CsAgO2 (Pmmm) by HSE06 → calculated smallest valence-to-conduction band gap at the same k-point 2.646 eV